First-principles data

We ran DFT (r2SCAN) on interstitial H in amorphous In-Sn-Zn-O with an In:Sn:Zn atomic ratio of 3:1:2 (Zn–H–In bridge in charge state -1, Zn–H 1.72 Å, H–In 1.83 Å, min. H···O separation 2.41 Å) (remark: a learned potential made the glass; this method's wavenumbers just missed their lab check) and found that its highest harmonic wavenumber of H is 1626 cm-1 and its Bader charge of H is -0.43 e.

We ran ωB97M-V//PBE0-D3(BJ) on the gas-phase reaction Mo(NEtMe)6 → MoH(NEtMe)5 + MeN=CHMe (remark: not checked against measurements) and found that its reaction enthalpy at 298 K is 99.7 kJ/mol, its Gibbs energy of reaction at 298 K and 1 bar is 33 kJ/mol, its Gibbs energy of reaction at 500 K and 1 bar is -12 kJ/mol and its Gibbs energy of reaction at 700 K and 1 bar is -56 kJ/mol.

We ran r²SCAN+rVV10 on a substrate-free HfO2 film with a thickness of 8 cation layers, cut parallel to the (011) plane of the polar Pca21 crystal ([001] polar axis, 1×2 in-plane supercell, 1 extra O²⁻ on the positive surface and 1 missing from the negative surface per 74 Å²) (remark: not checked against measurements) and found that its mean bond length of O bound to 2 cations (at the polarization's negative face) is 2.01 Å, its mean Bader charge of O bound to 2 cations (at the polarization's negative face) is -1.27 e, its mean bond length of O bound to 3 cations (at the polarization's negative face) is 2.11 Å and its mean Bader charge of O bound to 3 cations (at the polarization's negative face) is -1.31 e.

When tetragonal (P42/nmc) HfO2 with La on 6.25% of the cation sites, Y on 6.25% of the cation sites and compensating vacancies on 3.12% of the O sites (stress-free, one quasi-random Hf28La2Y2O62 cell) is calculated with DFT (PBEsol) (remark: the same calculation in r2SCAN+rVV10 missed its lab check; the tetragonal cell is distorted, and is tetragonal only on average), the energy relative to the polar Pca21 phase is -5.2 meV per formula unit.

We ran r²SCAN + Landauer transport on the Σ27 (115)[1-10] symmetric tilt grain boundary in bcc W (remark: this method missed its lab check) and found that its specific resistance is 1.24 fΩ m², its mean electron reflection probability is 52.0 % and its Landauer conductance per area is 0.4201 ×10¹⁵ S/m².

We ran r²SCAN+rVV10 on the reaction [C4H10O3P]* + Mo(cht)(CO)3 → [C4H10O3P]Mo(cht)(CO)2* + CO (Mo(cht)(CO)3 = tricarbonyl(cycloheptatriene)molybdenum) at a full inhibitor layer of butylphosphonic acid (bound by BuPO3H2 + OH* → PC4H10O3* + H2O; 5.4 per nm²) on amorphous Al2O3 with 7.2 OH per nm² (1.11 nm² cell) (remark: not checked against measurements; a higher saddle may lie on the way; from a constrained structure, not a true saddle; one patch of a glass that a learned potential made; the reference layer relaxed to a lower form; the slab has a lower form) and found that its transition-state energy (relative to the separated reactants) is 2.13 eV and its activation barrier (from the adsorbed state) is 2.90 eV.

We ran DFT (r2SCAN) on a Si dangling bond back-bonded to three Si atoms near the SiO2/Si(001) interface (0.7 Å into the Si from interface 2, total charge 0, reaction: Si-H → bare Si + H on a nearby anion) (remark: one path at one site in one model; the end is hardly a minimum; only H's modes are counted, with one too many at the saddle; the same calculation in HSE06 missed its lab check) and found that its zero-point correction to the forward barrier (with hydrogen) is -0.015 eV, its zero-point correction to the forward barrier (with deuterium) is -0.010 eV, its zero-point correction to the reverse barrier (with hydrogen) is -0.059 eV, its zero-point correction to the reverse barrier (with deuterium) is -0.041 eV, its zero-point correction to the reaction energy (with hydrogen) is 0.044 eV and its zero-point correction to the reaction energy (with deuterium) is 0.031 eV.

When an O atom (bonded to 4 Hf at 2.18 to 2.33 Å; 2.2 Å from the defect's centre; 4.6 Å into the amorphous HfO2 from the electrode's outer plane) at an O vacancy (3.3 Å into the amorphous HfO2 from the electrode's outer plane) in a stack of amorphous HfO2 between Ru(0001) electrodes is calculated with r²SCAN ΔSCF (remark: atoms' shifts narrowly missed their lab check; one small model of the interface; the stack has a lower, rebuilt form), the core-level O 1s binding-energy shift (relative to the same atom without the defect) is 0.34 eV.